DFT results

MS2 predicts that Ag4AsCl (R-3m, No. 166) (remark: doubtful: it includes the strain energy of another functional's geometry) has an energy of formation of 0.1 eV/atom. RPBE predicts that NaCuTiN2 (P-4m2) (remark: doubtful: it includes the strain energy of another functional's geometry) has an energy of formation of -0.4 eV/atom. PBE+D3(BJ) gives Bi2Te3 (R-3m) an energy of formation of -0.2 eV/atom. Experiment gives it a formation enthalpy of -78.7 kJ/mol, or -0.163 eV/atom (hexagonal, 298 K). SevenNet-0 (machine-learned potential) predicts that NbZr4N5 (Immm, No. 71) has an energy of formation of -1.6 eV/atom. AM05 gives GeSb2Se2Te2 (I-4m2, No. 119) (remark: doubtful: it includes the strain energy of another functional's geometry) an energy of formation of 0.0 eV/atom. PBE+D3(BJ)-ATM predicts that VSe (Cmcm, No. 63) has an energy of formation of -0.6 eV/atom. DFT-PBE predicts that Ni5Zn4Ga (P4/m, No. 83) has an energy of formation of -0.3 eV/atom. DFT-PBE predicts that CdZn3S4 (Amm2, No. 38) (remark: doubtful: it includes the strain energy of another functional's geometry) has an energy of formation of -0.7 eV/atom.